Computed values

With DFT (r2SCAN), we obtain for CaSr9Si6 (I4/m) a silicon 3p occupation number per atom of 4.1 and an occupied Si 3p band center relative to the Fermi level of -1.25 eV.
Calculations on USbS (P4/nmm) with DFT (r2SCAN) yield an occupied Sb 5p band center relative to the Fermi level of -3.44 eV, a sulfur 3p occupation number per atom of 4.5 and an occupied S 3p band center relative to the Fermi level of -4.01 eV.